Calculated properties

crystal; space group; case; theory; result
TiPd2SiGe; I4mm; -; r²SCAN; density of states within about 0.4 eV of the Fermi energy 0.651 states/eV per atom
Fe5RhPt2; I4/mmm; substitutional Ag on the Rh site (Ag_Rh), 1/4 substitution; GGA-PBEsol; "density of states within about 0.4 eV of the Fermi energy 1.111 states/eV per atom; electron spin polarization in an energy window around EF -21.75 %; net μ_spin per cell 57.62 μ_B; largest local magnetic moment (spin contribution) 2.764 μ_B"